Simulation summary

formula  space group  case  theory  remark  result
Sr₃SbBO₃  P6₃/mmc  Sb_O  r²SCAN with HSE06 band edges  -  charge-state transition level (2+/3+) referenced to the VBM 0.20 eV; charge-state transition level (2+/3+) under the CBM 2.72 eV; charge-state transition level (1+/2+) referenced to the VBM 0.64 eV; charge-state transition level (1+/2+) under the CBM 2.29 eV; charge-state transition level (0/1+) referenced to the VBM 1.77 eV; charge-state transition level (0/1+) under the CBM 1.16 eV
Sr₂GaTaO₆ (strontium gallium tantalate)  I4/m  Ta_Ga  DD-RSH-CAM  -  charge-state transition level (1+/2+) referenced to the VBM 5.34 eV; charge-state transition level (1+/2+) under the CBM 1.64 eV; charge-state transition level (0/1+) referenced to the VBM 5.68 eV; charge-state transition level (0/1+) under the CBM 1.29 eV; charge-state transition level (1−/0) referenced to the VBM 5.90 eV; charge-state transition level (1−/0) under the CBM 1.08 eV
CsHoCdTe₃  Cmcm  Li_Cd  HSE06 hybrid DFT  4f levels left out  charge-state transition level (1−/0) referenced to the VBM 0.05 eV; charge-state transition level (1−/0) under the CBM 2.15 eV
RbPt₂S₃  R3̄m  Cl_S  r²SCAN with HSE06 band edges  -  charge-state transition level (0/1+) referenced to the VBM 1.19 eV; charge-state transition level (0/1+) under the CBM 0.98 eV; charge-state transition level (1−/0) referenced to the VBM 1.84 eV; charge-state transition level (1−/0) under the CBM 0.33 eV
Ga₄SnS₇  Pc  Hᵢ  r²SCAN with HSE06 band edges  -  charge-state transition level (1−/1+) referenced to the VBM 1.99 eV; charge-state transition level (1−/1+) under the CBM 1.26 eV
Na6MgS4  P63mc  Al on Mg's site  DD-RSH-CAM  -  charge-state transition level (0/1+) referenced to the VBM 4.79 eV; charge-state transition level (0/1+) under the CBM 0.07 eV
IrF₃ (iridium trifluoride)  R3̄c  S_F  HSE06 hybrid DFT  -  charge-state transition level (0/1+) referenced to the VBM 0.24 eV; charge-state transition level (0/1+) under the CBM 2.99 eV; charge-state transition level (1−/0) referenced to the VBM 2.60 eV; charge-state transition level (1−/0) under the CBM 0.62 eV
monoclinic hafnium oxide  P2₁/c  W_Hf-Va_Hf complex  HSE06 hybrid DFT  W_Hf–v_Hf(+2) can rearrange into a lower defect; the host may rearrange around W_Hf–v_Hf(+2); a lower state of W_Hf–v_Hf(+2) may be missing; the host may rearrange around W_Hf–v_Hf(+1); W_Hf–v_Hf can rearrange into a lower defect  charge-state transition level (1+/2+) referenced to the VBM 0.89 eV; charge-state transition level (1+/2+) under the CBM 4.80 eV
LaSi₂P₆  Cmc2₁  C_P, 4a (0, 0.16, 0.72)  HSE06 hybrid DFT  -  charge-state transition level (1−/0) referenced to the VBM 0.39 eV; charge-state transition level (1−/0) under the CBM 1.07 eV
defect chalcopyrite ZnGa2Te4  I-4  Te on Ga's site, site 2c at 0 0.5 0.25  HSE06 hybrid DFT  -  charge-state transition level (3−/2−) referenced to the VBM 1.79 eV; charge-state transition level (3−/2−) under the CBM 0.01 eV
ordered CdSn₀.₅Si₀.₅P₂  I4̄  Li_Cd, Wyckoff 2c, x = 0, y = 0.5, z = 0.25  HSE06 hybrid DFT  -  charge-state transition level (1−/0) referenced to the VBM 0.03 eV; charge-state transition level (1−/0) under the CBM 1.92 eV
ordered Cd₀.₂Zn₀.₈Te₀.₈S₀.₂  Imm2  vanadium on the Zn site, Wyckoff 4d, x = 0, y = 0.41, z = 0.05  HSE06 hybrid DFT  -  charge-state transition level (0/1+) referenced to the VBM 0.67 eV; charge-state transition level (0/1+) under the CBM 1.34 eV
Y2Mo3O12  Pba2  Mg on Y's site, site 4c at 0.19 0.5 0.47  r²SCAN with HSE06 band edges  -  charge-state transition level (1−/0) referenced to the VBM 1.45 eV; charge-state transition level (1−/0) under the CBM 3.59 eV
4H-silicon carbide  P6₃mc  Ge_Si-Fᵢ complex  HSE06 hybrid DFT  -  charge-state transition level (1−/1+) referenced to the VBM 0.87 eV; charge-state transition level (1−/1+) under the CBM 2.27 eV
Li₃AlN₂ (lithium aluminum nitride)  Ia3̄  Liᵢ  HSE06 hybrid DFT  -  charge-state transition level (0/1+) referenced to the VBM 4.08 eV; charge-state transition level (0/1+) under the CBM 0.07 eV
polar orthorhombic zirconia  -  As_O, 4a (0.13, 0.43, 0.36)  HSE06 hybrid DFT  further charges may be stable  charge-state transition level (1+/3+) referenced to the VBM 2.66 eV; charge-state transition level (1+/3+) under the CBM 2.84 eV; charge-state transition level (1−/1+) referenced to the VBM 3.27 eV; charge-state transition level (1−/1+) under the CBM 2.23 eV
RbYO2  R-3m  Rb vacancy  r²SCAN with HSE06 band edges  further charges may be stable  charge-state transition level (1−/0) referenced to the VBM 0.88 eV; charge-state transition level (1−/0) under the CBM 4.28 eV
gamma-bismuth tungstate  -  Sn_Bi, 4a (0.02, 0.08, 0)  HSE06 hybrid DFT  -  charge-state transition level (1−/1+) referenced to the VBM 2.38 eV; charge-state transition level (1−/1+) under the CBM 0.98 eV
Sc₂WO₆  P4₂/mnm  Va_O, Wyckoff 4f, x = 0.29, y = 0.29, z = 0  HSE06 hybrid DFT  further charges may be stable  charge-state transition level (1+/2+) referenced to the VBM 3.25 eV; charge-state transition level (1+/2+) under the CBM 0.68 eV
Sn(PF6)F  P1  Cl on F's site, site 1a at 0.54 0.92 0.87  DD-RSH-CAM  -  charge-state transition level (0/2+) referenced to the VBM 2.67 eV; charge-state transition level (0/2+) under the CBM 5.73 eV
CdSiP₂ (cadmium silicon phosphide)  I4̄2d  In_Cd  HSE06 hybrid DFT  -  charge-state transition level (0/1+) referenced to the VBM 1.98 eV; charge-state transition level (0/1+) under the CBM 0.03 eV
Ba6SrZr(BO3)6  R-3  La on Ba's site  r²SCAN with HSE06 band edges  -  charge-state transition level (0/1+) referenced to the VBM 4.94 eV; charge-state transition level (0/1+) under the CBM 0.94 eV
AgCuO2  C2/m  Cu vacancy  r²SCAN with HSE06 band edges  -  charge-state transition level (1−/1+) referenced to the VBM 0.41 eV; charge-state transition level (1−/1+) under the CBM 0.48 eV
α-lithium orthoborate  -  Be_B  r²SCAN with HSE06 band edges  further charges may be stable  charge-state transition level (1−/0) referenced to the VBM 2.47 eV; charge-state transition level (1−/0) under the CBM 4.80 eV
ordered Cd₀.₂Zn₀.₈Te₀.₈Se₀.₂  Imm2  Va_Se  DD-RSH-CAM  -  charge-state transition level (0/2+) referenced to the VBM 0.72 eV; charge-state transition level (0/2+) under the CBM 1.76 eV; charge-state transition level (1−/0) referenced to the VBM 2.00 eV; charge-state transition level (1−/0) under the CBM 0.48 eV; charge-state transition level (2−/1−) referenced to the VBM 2.07 eV; charge-state transition level (2−/1−) under the CBM 0.41 eV
wurtzite MgTe  P63mc  O on Te's site  HSE06 hybrid DFT  -  charge-state transition level (1−/0) referenced to the VBM 2.96 eV; charge-state transition level (1−/0) under the CBM 0.42 eV
Ba₂MgB₆O₁₂  R3̄  La_Ba  DD-RSH-CAM  -  charge-state transition level (1−/1+) referenced to the VBM 7.29 eV; charge-state transition level (1−/1+) under the CBM 2.18 eV; charge-state transition level (3−/1−) referenced to the VBM 8.03 eV; charge-state transition level (3−/1−) under the CBM 1.44 eV
LaTa₃O₉  Pnma  Ti_Ta, 4a (0, 0, 0)  HSE06 hybrid DFT  -  charge-state transition level (2−/1−) referenced to the VBM 3.85 eV; charge-state transition level (2−/1−) under the CBM 0.44 eV
Ga2TeS4  I4/m  As on S's site  r²SCAN+rVV10 with HSE06 band edges  -  charge-state transition level (1−/0) referenced to the VBM 0.61 eV; charge-state transition level (1−/0) under the CBM 1.98 eV
Ca₃WO₆ (tricalcium tungstate)  P2₁/c  Caᵢ  DD-RSH-CAM  further charges may be stable  charge-state transition level (1+/2+) referenced to the VBM 4.67 eV; charge-state transition level (1+/2+) under the CBM 1.50 eV
monoclinic Dy2O3  C2/m  C on O's site, site 2a at 0 0 0  r²SCAN with HSE06 band edges  4f levels left out  charge-state transition level (3+/4+) referenced to the VBM 2.20 eV; charge-state transition level (3+/4+) under the CBM 3.36 eV; charge-state transition level (1−/0) referenced to the VBM 2.90 eV; charge-state transition level (1−/0) under the CBM 2.66 eV; charge-state transition level (2−/1−) referenced to the VBM 3.60 eV; charge-state transition level (2−/1−) under the CBM 1.96 eV
MgPSeS₂  C2/m  N_S  r²SCAN+rVV10 with HSE06 band edges  further charges may be stable  charge-state transition level (1−/1+) referenced to the VBM 0.75 eV; charge-state transition level (1−/1+) under the CBM 2.70 eV